First-principles data

- near-interface In_Al in an a-Al2O3/a-InGa3Zn2O8 stack, within a-Al2O3, 1.4 Å beyond interface 1, first shell of 4 O: HSE (remark: one site in one model; shallow levels aren't counted) stable defect charge from VBM to CBM of amorphous InGa3Zn2O8 0.00 e